Calculated properties

AgInSn (space group P2/m, No. 10), neutral antisite In on the Sn sublattice, pure-element reservoirs, 24-atom supercell / HSE06 (remark: doubtful: it includes the strain energy of another functional's geometry) / energy of formation: -0.21 eV